Computed values

- 4H-SiC [P63mc], Na on C's site, 4H polytype, hexagonal (h) C site, charge +2, 1 unpaired electron, Na relaxed off the site, like an interstitial beside a vacancy, no free-carrier scattering, 1e20 defects/cm³: r2SCAN + T-matrix and Boltzmann transport (remark: this method missed its lab check on dopants that give free carriers; leaves out scattering by the defect's spin or reorientation) mean phonon-defect scattering rate at 2 THz (mass perturbation only) 0.011 ns⁻¹, mean phonon-defect scattering rate at 3 THz (mass perturbation only) 0.057 ns⁻¹, mean phonon-defect scattering rate at 4 THz (mass perturbation only) 0.19 ns⁻¹, mean phonon-defect scattering rate at 6 THz (mass perturbation only) 1.2 ns⁻¹, mean phonon-defect scattering rate at 8 THz (mass perturbation only) 7.1 ns⁻¹, mean phonon-defect scattering rate at 12 THz (mass perturbation only) 6.0 ns⁻¹
- hydroxylated hexagonal La2O3(0001) at a coverage of 10.0 OH per nm², reaction O-H* + TaCl5 → O-TaCl4* + HCl (first ligand exchange), 1.20 nm² supercell: r2SCAN+rVV10 (remark: the saddle covers only a later part of the step; the saddle may be that of another motion) transition-state Bader charge of the reacting Ta atom 2.63 e, transition-state Bader charge of the reacting Cl atom -0.33 e
- gas-phase reaction of In(CH3)3 with CH3C(O)OH to form In(CH3C(O)O)(CH3)2 by proton transfer and CH4 elimination: ωB97X-D3(BJ) singlet TS entropy relative to isolated reactants (T = 298 K, p = 1 bar) -181.1 J/(mol K), zero-point vibrational energy contribution to the enthalpy of activation from separated reactants along the singlet path -5.1 kJ mol⁻¹
- the aqueous cleavage of the Si-O bond of Si(OH)3-OH by OH⁻, 4 further explicit waters, etchant at 1 mol/L, associative path: ωB97M-V/C-PCM//B3LYP-D4 (remark: this method missed its lab check; the change with temperature is unreliable) lg(k/s⁻¹) per bond from Eyring theory at 80 °C and c(etchant) = 1 mol/L 5.5
- AlN in the flat-layer P6_3/mmc-type hexagonal structure (planarity imposed), with Sr on 12.5% and Sn on 12.5% of cation sites, relaxed lattice parameters and positions (zero stress), one Al36Sr6Sn6N48 SQS, no configurational averaging: DFT-PBEsol (remark: not checked against measurements) relative energy with respect to the wurtzite phase 233.4 meV per formula unit
- H3PO4-mediated Si–N bond hydrolysis in SiF3–NHBH2 (SiBN cluster model) in water, 3 extra explicit H2O, [etchant] = 1 M, associative pathway: ωB97M-V/SMD//B3LYP-D4 (remark: this method missed its lab check; the change with temperature is unreliable; ωB97M-V's Si-N barriers are far below those from measured etch rates) ΔG‡ at 80 °C (maximum rise in G from the reactants or any prior minimum) 80.4 kJ mol⁻¹, lg(k/s⁻¹) per bond from Eyring theory at 80 °C and c(etchant) = 1 mol/L 1.0, ΔG‡ at 160 °C (maximum rise in G from the reactants or any prior minimum) 98.0 kJ mol⁻¹, lg(k/s⁻¹) per bond from Eyring theory at 160 °C and c(etchant) = 1 mol/L 1.1
- near-interface Si dangling bond with three C back-bonds at Al2O3/4H-SiC(0001), 0.8 Å into the 4H-SiC from interface 1, the Si face, (0001), of 4H-SiC against Al2O3, total charge 0, reaction: Si• + HCl → Si-Cl + H: HISS (remark: one path at one site in one model; not checked against measurements) ΔE of reaction, isolated reactants to isolated products 0.15 eV
- capacitor at V = 0 (film: wurtzite Ga0.67Sc0.33N (0001), both electrodes: NiSi2 (111) with Si termination), 8 cation planes, ordered alloy with zigzag chains of the minority cation, fluorite-type NiSi2 strained to the film, abrupt single-domain model: LDA on r2SCAN+rVV10 geometries (remark: the same calculation in HSE06 missed its lab check) electron Schottky barrier height with polarization pointing away from the interface 1.53 eV, electron barrier Φe at the interface with positive bound polarization charge 1.45 eV, hole injection barrier at the electrode from which the polarization points away 1.55 eV, hole Schottky barrier height with polarization pointing toward the interface 1.63 eV
- non-crystalline InGaZnO4 formed by cooling at 3 kelvin per picosecond, O atom (bonded to 2 In and 2 Ga; 2.84 Å from the defect) at an O vacancy with one H 2.9 Å away (charge -1; as H on metal; the missing O was bonded to 3 In; the metals nearest to the vacant site are In at 1.9 Å, In at 1.9 Å, In at 2.0 Å, Zn at 2.9 Å and Ga at 3.5 Å): DFT-r2SCAN (remark: not checked against measurements; a learned potential made the glass; metals trap two of the electrons, and in HSE06 such forms are almost never as stable as charge +1; includes a lasting rearrangement of the glass; without the cell's charged background, about 0.2 eV higher per unit of positive charge; with the core hole its sign may differ) initial-state contribution to the O 1s binding energy shift from the average over O atoms in the defect-free film 0.39 eV, O 1s binding energy shift in the initial-state approximation, relative to the same atom without the defect -0.10 eV
- 2nd intermediate of HF2⁻ with NH4⁺ cleaving the Al–N bond of Al(OH)2(H2O)–NHAl(OH)2(H2O) (cluster model, AlN) in aqueous solution, 3 further explicit waters, etchant at 1 mol/L, its parts already together, a path on which the metal first binds the new group; at this point: with the bond whole and a new group other than water on the metal: ωB97M-V/SMD//B3LYP-D4 Wiberg index of the scissile Al–N bond to the leaving group 0.43
- Be substituting for Ru in amorphous Ru72B28, avg. over sites: DFT-r2SCAN (remark: this method missed its lab check; a learned potential made the glass; sites were chosen for an easy hop of the host's atom) difference in vacancy-mediated diffusion activation energy from Ru self-diffusion, taken as barrier difference less vacancy binding energy -0.11 eV
- aqueous [Te(C4H2O6)(OH)4]²⁻, octahedral, singlet, ligand bound by 2 alcohol O; ligand, in any protonation state: L-tartrate: B3LYP-D4/C-PCM with no outer waters Te–O bond length to the ligand's alcohol group 2.016 Å, smallest Te–O bond length to a hydroxido ligand 1.949 Å, largest Te–O(hydroxido) bond distance 1.964 Å